DFT results

According to BLYP, the (101) surface of Sc8InS4 (I4/m) (3.4 Å film) has an E_vac − EF of 2.31 eV.
At the GGA-PBEsol level, tetragonal HfCo4Ge6(001) surface (I-42m, tetragonal) (12.8 Å film) shows an E_vac − EF of 4.97 eV.
At the LDA level, the (110) surface of VW2GeSi5 (I4mm) (6.8 Å film) shows an E_vac − EF of 4.40 eV.
At the GGA-PBEsol level, tetragonal Hf3NbCN2(100) surface (I4mm, tetragonal) (9.0 Å film) shows an E_vac − EF of 3.09 eV.
At the r²SCAN level, a 2D sheet of Bi2Te3-type In2Te3 (R-3m, rhombohedral) (1 layer) shows an E_vac − EF of 5.60 eV.
According to GGA-PBEsol, hexagonal Nb2FeGa3(10-10) surface (P63/mmc, hexagonal) (13.1 Å film) has an E_vac − EF of 4.08 eV.
According to HSE, a (100) film of RuRh8 (about 8 Å thick ({110} on the underlying cubic axes), with Co for the outermost Rh) (remark: doubtful) has an E_vac − EF of 4.21 eV.
According to HSE12, hexagonal CaAu3Zn3(0001) surface (P63/m, hexagonal) (8.4 Å film) has an E_vac − EF of 3.57 eV.
At the MS0 level, orthorhombic ScZr2In3(100) surface (Cmmm, orthorhombic) (8.8 Å film) shows an E_vac − EF of 3.85 eV.
According to r²SCAN, monoclinic Zr3Nb2N5(100) surface (C2/m, monoclinic) (13.8 Å film) has an E_vac − EF of 4.55 eV.
According to GGA-PBEsol, tetragonal Ir4Rh5(110) surface (I4/mmm, tetragonal) (11.4 Å film) has an E_vac − EF of 5.53 eV.
At the GGA-PBEsol level, orthorhombic Cu2ZnAl2(100) surface (Pmmn, orthorhombic) (6.1 Å film) shows an E_vac − EF of 4.53 eV.
At the HSE level, a film, in (010) orientation, of Co5Pt6Cu (about 11 Å thick ({110} on the underlying tetragonal axes), with Fe for the outermost Co) (remark: doubtful: the cells may be in different spin or electronic states, so their differences needn't come from the stated change) shows an E_vac − EF of 4.72 eV.
According to r2SCAN+rVV10, tetragonal Y4Al2O(100) surface (I4/mmm, tetragonal) (6.8 Å film) has an E_vac − EF of 2.99 eV.
According to r²SCAN, the (10-10) surface of C14 Mg2Lu (P63/mmc) (5.1 Å film) has an E_vac − EF of 3.54 eV.
According to r²SCAN, trigonal LaZrNi2Ge2(11-20) surface (P-3m1, trigonal) (6.3 Å film) has an E_vac − EF of 3.90 eV.
According to PBEsol+D3(BJ), a 2D sheet of rhombohedral SbP (R3m, rhombohedral) (3 layers) (remark: doubtful) has an E_vac − EF of 3.80 eV.
According to r²SCAN, a (001) film of HfCoAl2 (about 13 Å thick (on the ordered crystal's own axes)) has an E_vac − EF of 4.02 eV.
According to r²SCAN, tetragonal Pt4Zn3Ga(100) surface (I4/mmm, tetragonal) (10.0 Å film) has an E_vac − EF of 4.78 eV.
At the r2SCAN+D3(BJ)-ATM level, hexagonal Y4SnC2Bi(11-20) surface (P-6m2, hexagonal) (5.4 Å film) shows an E_vac − EF of 2.74 eV.
At the HSE level, the (001) surface of Zr4Ag (I4/mmm) (10.6 Å film) shows an E_vac − EF of 3.97 eV.
According to LDA, rhombohedral Mg4YCu2(10-11) surface (R-3m, rhombohedral) (12.2 Å film) has an E_vac − EF of 3.79 eV.
At the GGA-PBEsol level, a (100) film of InBiS2 (about 12 Å thick (on the ordered crystal's own axes), with Se for the outermost S) (remark: doubtful) shows an E_vac − EF of 4.51 eV.
According to HSE, the (110) surface of Mg3Sc4Cu (P4/mmm) (9.2 Å film) has an E_vac − EF of 3.48 eV.
At the r²SCAN level, orthorhombic BaMgAg(001) surface (Pnma, orthorhombic) (9.0 Å film) shows an E_vac − EF of 2.15 eV.
At the HSE level, trigonal Pt3Pd2Zn4(0001) surface (P-3m1, trigonal) (8.0 Å film) (remark: doubtful) shows an E_vac − EF of 4.92 eV.
According to SG4, rhombohedral Sr2PdAl(11-20) surface (R3m, rhombohedral) (4.4 Å film) has an E_vac − EF of 2.72 eV.
According to HSE12s, the (110) surface of Co2PdAl3 (P4/mmm) (5.9 Å film) (remark: doubtful) has an E_vac − EF of 4.68 eV.
According to vdW-DF-cx, a film, in (100) orientation, of Mn3Ga2Al2 (about 8 Å thick (on the ordered crystal's own axes), with Sn for the outermost Al) has an E_vac − EF of 4.59 eV.
According to LDA, hexagonal Hf6PdGa2(10-10) surface (P-62m, hexagonal) (13.5 Å film) has an E_vac − EF of 3.83 eV.
According to GGA-PBEsol, the (010) surface of Hf2TiCrC4 (C2/m) (4.7 Å film) has an E_vac − EF of 3.85 eV.
According to GGA-PBEsol, orthorhombic Pt5Pd4(001) surface (Immm, orthorhombic) (5.8 Å film) has an E_vac − EF of 5.61 eV.